crystal	symmetry	case	theory	remark	result	observed
(110) RhNiCuGa surface	#216	film 8.2 angstroms in thickness	optB88-vdW	-	workfunction 4.88 eV	-
Ti3Ge2	P4/mbm	neutral Ge-on-Ti antisite (4-fold site), 30-atom cell	optB86b-vdW	-	D(E) averaged from about 0.4 eV below to about 0.4 eV above E_F 0.747 states/eV per atom	-
Pb4SSe3	C2/m	(010) surface, 4.3 Å film	HISS	-	theoretical minimum direct band gap 2.473 eV	-
InCu3Ga4O8	#25	neutral oxygen vacancy (site 2 of 4), supercell of 32 atoms	r2SCAN+rVV10	doubtful	total spin moment per cell 0.249 μB; largest atomic spin magnetic moment 0.014 μB	-
PdCuAl2	Fm-3m	Co substituting for Pd, 1 in 8	PBEsol	-	D(E) averaged from about 0.4 eV below to about 0.4 eV above E_F 0.239 states/eV per atom	-
SrZn2AlSi	I4mm	neutral Al vacancy, 25-atom cell	OFR2	-	D(E) averaged from about 0.4 eV below to about 0.4 eV above E_F 0.326 states/eV per atom	-
(010) Rb2NaMnO4 surface	#11	film 11.9 angstroms in thickness	r2SCAN+rVV10	-	total magnetic moment per atom 0.25 Bohr magnetons per atom	-
Zr2TiNbN4	#187	-	PBEsol	-	bulk modulus B_0 285 GPa	-
Mn4N	Pm-3m	-	PBEsol+SOC	doubtful	D(E) averaged from about 0.4 eV below to about 0.4 eV above E_F 0.946 states/eV per atom; largest atomic spin magnetic moment 3.032 μB; magnitude of the largest atomic orbital magnetic moment 0.023 μB	ordered moment 0.9 μB (perovskite type, for Mn, Mn(f) site, antiparallel to Mn(e))
YNiAl2	Cmmm	-	MACE-MPA-0 (machine-learned potential)	without LO-TO splitting	highest optical phonon frequency at Γ 379 cm⁻¹	-
brownmillerite-type Sr2In2O5	-	potassium incorporated on the strontium sublattice, dopant: K, 25%	r²SCAN	-	theoretical largest spacing between adjacent energy levels near the Fermi level 1.524 eV; theoretical energy gap between occupied and unoccupied states 0.000 eV	-
ZnC	#164	boron incorporated on the carbon sublattice, on 1 of 18 sublattice sites	HSE06+D3(BJ)	-	D(E) averaged from about 0.4 eV below to about 0.4 eV above E_F 0.125 states/eV per atom	-